At the rev-vdW-DF2 level, CH2CC adsorbed on Ru(10-15) shows a shortest bond from adsorbate C to surface Ru of 2.02 Å, a longest C-C bond length within the adsorbate of 1.43 Å and a longest C-H bond length within the adsorbate of 1.10 Å.